Computed values

## clean molybdenum (110) surface, reaction MoCl5 → MoCl4* + Cl* at a full inhibitor layer of bis(dimethylamino)dimethylsilane (bound by SiMe2(NMe2)2 → SiC6H17N2* + ½ H2; 2.0 per nm²), 1.54 nm² cell, gas at 10 Pa
transition-state theory on optB88-vdW//r2SCAN+rVV10 results
remark: not checked against measurements; from a constrained structure, not a true saddle; other bonds change too; the adsorbed precursor is ionized, so this holds only at about one per cell; the inhibitors move aside, over an unknown barrier; with estimated vibrations
log10(r_net / s⁻¹) per site at 250 °C, competing reactions neglected: 4.1
log10(r_net / s⁻¹) per site at 400 °C, competing reactions neglected: 4.1
log10(r_net / s⁻¹) per site at 550 °C, competing reactions neglected: 4.0

## Mo(NtBu)2(NMe2)2 adsorbed on Ru(0001), with a quarter layer of O in hcp hollows (2×2), coverage 0.57 per nm², intact
r2SCAN+rVV10 results
adsorbate net charge from Bader analysis: 0.14 e
work function change upon adsorption: -1.52 eV

## monoclinic HfO2(-111) hydroxylated to 2.3 bridged and 2.3 terminal OH groups/nm², surface Hf atom (bonded to 6 O, and to Cl of the adsorbate; 1.8 Å below the adsorbate-free surface's top heavy atom; one of 3 alike) beside reacted HfCl4 (split into Cl3Hf (on Hf and O) and Cl (on Hf)), coverage 0.76 per nm²
HSE06 ΔSCF on r2SCAN+rVV10 geometries results
remark: its lab check passed, but had no case like this; other products may be lower; less sure for a transition metal in a compound
Hf 4f7/2 core-level shift with respect to the substrate line: 0.11 eV

## interstitial N at the coincidence interface of C54 TiSi2(001) with bcc Ta(110), one solute atom per 1.18 nm², matched at 6:15 surface cells, rotated by 10.7°, Ta strained by 1.6% and 0.2%, with a the shortest axis and c the longest
r2SCAN results
remark: this method missed its lab check; an idealized interface, with no sites tried inside the Ta; the conductor would break within itself first
Rice-Wang change in cleavage work per impurity atom (negative when embrittling), impurity left on the TiSi2 side of the cleaved interface: 0.77 eV
ΔW_sep (solute on the TiSi2 fracture surface): 0.10 J/m2

## gaseous WCl5 in the saturated vapor over solid W2Cl10, molecular crystal, space group P-1, 1 formula unit per primitive cell, hypothetical packing copied from the Mo analogue
rev-vdW-DF2 results
remark: this method missed its lab check on differences between like compounds; melting and decomposition are ignored; the crystal's vibrations may need more k-points; the crystal's electronic state is unsure; this functional's sublimation energies depend on the pseudopotentials
equilibrium mole fraction at the temperature corresponding to a vapor pressure of 1 mmHg: 1

## the gas-phase reaction BMe2(NMe2) → BMe2 + NMe2
ωB97M(2)//PBE0-D3(BJ) results
remark: not checked against measurements
bond-breaking enthalpy at 298 K: 524.4 kJ mol⁻¹

## InGaZnO4 quenched into the amorphous state at 3 K ps⁻¹, O atom (bonded to 4 Zn; 3.95 Å from the defect) at an O vacancy (charge +2; the missing O was bonded to 2 In, 1 Ga and 1 Zn; nearest metals In at 2.0 Å, Zn at 2.1 Å, Ga at 2.3 Å, In at 2.8 Å and In at 2.8 Å)
HSE06 on r2SCAN geometries results
remark: such values missed their lab check; a learned potential made the glass; includes a lasting rearrangement of the glass
nuclear quadrupole coupling constant C_Q of ¹⁷O: 1.45 MHz

## phosphosilicate glass with one P to eight Si (modelled as Si32P4O74), one Ne atom, at one cell's bottleneck, in a ring of 10 Si, 1 P and 11 O atoms, centred 2.21 Å from the nearest atom of the undisturbed glass, closest contact Ne to O 2.41 Å, at the transition state
r2SCAN+rVV10 results
remark: the glass is a bond-switching model
highest harmonic frequency of the guest (host atoms fixed): 230 1/cm
2nd highest guest harmonic frequency in the frozen-host approximation: 170 1/cm

## O on the N site at the 180° domain boundary on the (10-10) plane in wurtzite AlN, the zigzag inversion boundary IDB*, at +4% biaxial strain across the polar axis, charge +1, one defect per 94 Å² of wall
r2SCAN+rVV10 results
remark: not checked against measurements; uncorrected for its images' field, which can attract the wall
defect binding energy at the domain wall, where positive values favour binding: 0.098 eV
absolute domain-to-domain energy difference of the defect: 0.000 eV

## reaction Al(N(CH3)2)2(CH3)* → Al(N(CH3)2)2* + CH3* on Al-terminated γ-TiAl(110)
rev-vdW-DF2 results
remark: this method puts whole depositions too far uphill
reaction energy for separately adsorbed reactants and products: 0.34 eV

## gaseous SF2Cl, name: chlorodifluorosulfur
PBE0-D3(BJ)//ωB97X-D3(BJ) results
adiabatic ionisation potential (AIP): 8.23 eV

## bare Si(100), with buckled dimers (p(2×2)), P atom (bonded to 3 H, and to Si of the surface) of intact adsorbed PH3, coverage 0.85 per nm²
r2SCAN ΔSCF on r2SCAN+rVV10 geometries results
remark: its lab check passed, but had no case like this
P 2p3/2 XPS binding energy referred to the vacuum level of the surface before adsorption and calibrated to a single measured peak: 136.98 eV

## α-Al2O3 in R-3c, Fe on Al's site, charge -1, spin 2, about C1 symmetry, nucleus: Fe with 6 O at 1.95 to 2.16 Å, part of the defect and with the most spin
PBEsol on HSE06 geometries results
remark: transition-metal guests' couplings missed their lab check; the orbital term is left out, and may be large
⁵⁷Fe Fermi contact coupling: -16.9 MHz
anisotropic ⁵⁷Fe hyperfine coupling constant b (A∥ = a + 2b): 5.44 MHz

## amorphous indium zinc oxide with an atomic In:Zn ratio of 1:3, O atom (bonded to 1 In and 3 Zn; 2.68 Å from the defect) at interstitial H (charge -1; as H on metal; nearest metals Zn at 1.6 Å, Zn at 1.7 Å, Zn at 2.6 Å, Zn at 2.6 Å and Zn at 2.8 Å)
HSE06 on r2SCAN geometries results
remark: such values missed their lab check; a learned potential made the glass; usually not the lowest form at this charge; includes a lasting rearrangement of the glass
nuclear quadrupole coupling constant C_Q of ¹⁷O: 2.71 MHz

## alpha-quartz SiO2 in P3221, C on Si's site next to interstitial Li, charge +1, C2 symmetry, local vibrational mode: the 3rd highest of 3, in a phonon gap
PBEsol at r2SCAN's lattice results
remark: its lab check passed, but had no case like this
harmonic vibrational frequency: 932 1/cm

## (001)Si/SiO2 structure (model no. 3), Si atom (bonded to 1 H at 1.49 Å, 1 O at 1.62 Å and 2 Si at 2.30 to 2.32 Å; bonded to the added H; 2.6 Å into the Si from the interface) at a regular Si-Si bond with added 2 H (charge 0; 0.6 Å into the Si from the interface) in a stack
r2SCAN ΔSCF on HSE06 geometries results
remark: atoms' shifts narrowly missed their lab check; one small model of the interface; atoms move off their sites; a lower structure may be missing; the frozen core made Si's shifts 12% too large in test molecules
Si 2p CLS vs. the average BE inside defect-free Si: 0.82 eV